Calculated properties

| Crystal | System | Theory | Remark | Hf 4f7/2 core-level shift with respect to the substrate line [eV] |
|---|---|---|---|---|
| amorphous HfO2 with 6.7 F per nm² | surface Hf atom (bonded to 4 O and 2 F, and to Cl of the adsorbate; 3.3 Å below the adsorbate-free surface's top heavy atom) beside reacted SiCl4 (split into Cl3Si (on O) and Cl (on Hf)), coverage 0.84 per nm² | PBEsol ΔSCF on r2SCAN+rVV10 geometries | its lab check passed, but had no case like this; one small patch, and a learned potential made the glass; the surface is metastable, as it has a lower form; other products may be lower; less sure for a transition metal in a compound | 0.55 |